| Compound | Symmetry | System | Functional | Hole effective mass (harmonic mean over directions) [mₑ] |
|---|---|---|---|---|
| hexagonal ordered W0.25Mo0.75S2 | P-6m2, no. 187 | uniaxial strain ∥ [11-20]: +1.5%, transverse dimensions constant | GFN1-xTB (tight binding) | 0.996 |